Simulation summary

LiNO₃·3H₂O in Cmcm was studied in r2SCAN+rVV10, where its mean Bader charge (Li) equals 0.91 e, its mean Bader charge (N) equals 0.90 e, its mean Bader charge (H) equals 0.63 e and its mean Bader charge (O) equals -0.93 e.
Within r2SCAN+U, Sr₄LaFe₄CrO₁₅ in Cm is found to have a mean Bader charge (Sr) of 1.63 e, a mean Bader charge (La) of 2.19 e, a mean Bader charge (Fe) of 1.93 e, a mean Bader charge (Cr) of 2.14 e and a mean Bader charge (O) of -1.24 e.
Within r2SCAN+rVV10, ordered Rb₀.₅K₀.₅HgBr₃ in R3 is found to have a mean Bader charge (Rb) of 0.87 e, a mean Bader charge (K) of 0.88 e, a mean Bader charge (Hg) of 0.76 e and a mean Bader charge (Br) of -0.54 e.
Within r2SCAN, PdGaCrO6 in P42nm is found to have a mean Bader charge (Pd) of 1.61 e, a mean Bader charge (Ga) of 2.05 e, a mean Bader charge (Cr) of 2.20 e and a mean Bader charge (O) of -0.98 e.
Within r2SCAN, ordered Ba₀.₂Ca₀.₈Ag in P4/mmm is found to have a mean Bader charge (Ba) of 1.06 e, a mean Bader charge (Ca) of 1.34 e and a mean Bader charge (Ag) of -1.28 e.
Within r2SCAN, Y2Sc2Si2N in I4/mmm is found to have a mean Bader charge (Y) of 1.66 e, a mean Bader charge (Sc) of 1.59 e, a mean Bader charge (Si) of -2.28 e and a mean Bader charge (N) of -1.94 e.
Within r2SCAN+rVV10, ordered Na₀.₇₅Li₀.₂₅Br in Cmmm is found to have a mean Bader charge (Na) of 0.87 e, a mean Bader charge (Li) of 0.92 e and a mean Bader charge (Br) of -0.88 e.
Within r2SCAN, YCd₂ in P6/mmm is found to have a mean Bader charge (Y) of 1.55 e and a mean Bader charge (Cd) of -0.77 e.
Within r2SCAN, AgMgPdF6 in C2/c is found to have a mean Bader charge (Ag) of 0.93 e, a mean Bader charge (Mg) of 1.79 e, a mean Bader charge (Pd) of 1.55 e and a mean Bader charge (F) of -0.71 e.
Within r2SCAN, RhPt₂Zn₆ in C2/m is found to have a mean Bader charge (Rh) of -0.43 e, a mean Bader charge (Pt) of -1.00 e and a mean Bader charge (Zn) of 0.40 e.
HfZr₂Au in P4/mmm was studied in r2SCAN, where its mean Bader charge (Hf) equals 0.16 e, its mean Bader charge (Zr) equals 0.63 e and its mean Bader charge (Au) equals -1.42 e.
Within r2SCAN+U, Tl4FeF6 in P4/mnc is found to have a mean Bader charge (Tl) of 0.84 e, a mean Bader charge (Fe) of 1.55 e and a mean Bader charge (F) of -0.82 e.
Within r2SCAN, double perovskite LiLa₂TaO₆ is found to have a mean Bader charge (Li) of 0.91 e, a mean Bader charge (La) of 2.16 e, a mean Bader charge (Ta) of 2.94 e and a mean Bader charge (O) of -1.36 e.
Within r2SCAN, Zr₂VAlN in P4/mmm is found to have a mean Bader charge (Zr) of 1.24 e, a mean Bader charge (V) of 0.55 e, a mean Bader charge (Al) of -1.05 e and a mean Bader charge (N) of -1.98 e.
C₂₆H₂₆Br₂CuN₆O₂S₂ in P1̄ was studied in r2SCAN+rVV10, where its mean Bader charge (Br) equals -0.72 e.
Ta₆Mn₅Ru in Immm was studied in r2SCAN, where its mean Bader charge (Ta) equals 0.83 e, its mean Bader charge (Mn) equals -0.68 e and its mean Bader charge (Ru) equals -1.58 e.
TiPd₆Al₂ in C2/m was studied in r2SCAN, where its mean Bader charge (Ti) equals 1.54 e, its mean Bader charge (Pd) equals -0.83 e and its mean Bader charge (Al) equals 1.72 e.
Within r2SCAN, Sc₂Mg₇ in P3̄1m is found to have a mean Bader charge (Sc) of 0.55 e and a mean Bader charge (Mg) of -0.16 e.
Y₆IrZn₅ in Cmmm was studied in r2SCAN, where its mean Bader charge (Y) equals 1.52 e, its mean Bader charge (Ir) equals -2.55 e and its mean Bader charge (Zn) equals -1.32 e.
LaAu2ZnGa2 in P-3m1 was studied in r2SCAN, where its mean Bader charge (La) equals 1.56 e, its mean Bader charge (Au) equals -1.09 e, its mean Bader charge (Zn) equals 0.43 e and its mean Bader charge (Ga) equals 0.10 e.
Ba₃CaBi₂O₉ in Immm was studied in r2SCAN, where its mean Bader charge (Ba) equals 1.61 e, its mean Bader charge (Ca) equals 1.57 e, its mean Bader charge (Bi) equals 2.59 e and its mean Bader charge (O) equals -1.29 e.
Within r2SCAN, L12 Mn₃Rh in Pm3̄m is found to have a mean Bader charge (Mn) of 0.40 e and a mean Bader charge (Rh) of -1.20 e.
Within r2SCAN, VMoIrSi in F4̄3m is found to have a mean Bader charge (V) of 1.13 e, a mean Bader charge (Mo) of 0.04 e, a mean Bader charge (Ir) of -1.49 e and a mean Bader charge (Si) of 0.31 e.
Within r2SCAN, Y₂ScIrGa₃Ge₂ in Amm2 is found to have a mean Bader charge (Y) of 1.62 e, a mean Bader charge (Sc) of 1.54 e, a mean Bader charge (Ir) of -1.78 e, a mean Bader charge (Ga) of 0.05 e and a mean Bader charge (Ge) of -1.57 e.